| formula | symmetry | functional | bulk modulus [GPa] |
|---|---|---|---|
| Ni₄CuIn₅ | P4/m, #83 | SevenNet-0 (machine-learned potential) | 122 |